Simulation summary

At the DFT (PBE) level, HfZr2TiN4 (Imma) (Imma order with 62% unlike pairs) shows a formation energy per atom of -1.7 eV atom⁻¹.
According to rSCAN, PtVSi (P63/mmc) (+1.5% biaxial strain in the (0001) plane) has a computed band gap Eg of 0.0 eV.
At the vdW-DF level, La3In (P63/mmc) (-2.4% biaxial strain in the (10-10) plane) shows a density of electronic states g(E) within roughly 0.2 eV on either side of the Fermi level of 1.456 states/eV per atom, a strain energy of 5.592 meV/atom and a half-trace of the in-plane stress tensor (compression negative) of -1.285 GPa.
According to LAK, Y2HfTiO7 (Cm) (remark: doubtful) has an electron effective mass m* of 4.05 m_e.
At the PET-OMAD-S (machine-learned potential) level, HfZr3O8 (Amm2) (+1.5% uniaxial strain along [100]) shows a V/N of 11 Å3/atom.
At the DFT (PBEsol) level, NaBaZrBiO6 (F-43m) shows a computed direct band gap of 1.457 eV.
According to DFT (LDA), ReSSe (P-3m1) has a V/N of 18 Å3/atom.
At the DFT (PBEsol) level, ZrP (P63/mmc) (on the lattice of ZrAs) shows an average distance from each atom to its closest neighbor of 2.674 Å and a ⟨d⟩ from the P site to its 6 NNs of 2.711 Å.